Simulation summary

At the WC level, Mg2Cu4SiGeS6Se2 (Cm, No. 8) (pressurized to 15 GPa) shows a reciprocal of the direction-averaged inverse hole effective mass of 0.541 m_e. At the WC level, Pb2Lu2O5 (P4/mmm, No. 123) shows a reciprocal of the direction-averaged inverse hole effective mass of 0.541 m_e. At the HSE level, SrNiSO6 (P312, No. 149) ((0001) biaxial strain, ε = -0.5%) (remark: doubtful) shows a reciprocal of the direction-averaged inverse hole effective mass of 2.903 m_e. According to DFT-LDA, HgGaF5 (Immm) has a reciprocal of the direction-averaged inverse hole effective mass of 1.534 m_e. According to GGA-PBEsol, Ge5SSe3Te (R3m) (remark: doubtful: the gap is so narrow that the bands may be inverted) has a reciprocal of the direction-averaged inverse hole effective mass of 0.257 m_e. At the r2SCAN+D3(BJ) level, CuGaCl4 (P-1, No. 2) (remark: doubtful) shows a reciprocal of the direction-averaged inverse hole effective mass of 3.705 m_e. According to PBEsol+U, spinel zinc gallate (+1.6% uniaxial deformation along [001], cell otherwise fixed) (remark: doubtful) has a reciprocal of the direction-averaged inverse hole effective mass of 1.703 m_e. According to r²SCAN, tristrontium tungstate (Sr3WO6) (C2/m, No. 12) has a reciprocal of the direction-averaged inverse hole effective mass of 2.554 m_e and a median of the energy distribution of optical transitions of 8.361 eV.